* BaMgAuGe2 [F222]: PBEsol (remark: doubtful: it relaxed to a cell whose proportions differ from the given one's by over 8%) density of states within about 0.4 eV of the Fermi level 0.271 states/eV per atom
* CaV2O5 [Pmmn], Nb atom occupying a vanadium lattice site, dopant: Nb, 12.5%: r2SCAN (remark: not the ground state) lattice constant a 3.588 Å, lattice constant b 11.44 Å, lattice constant c 4.957 Å, mean distance from the doped site to its nearest neighbour 1.779 Å, change in volume per atom 1.721 %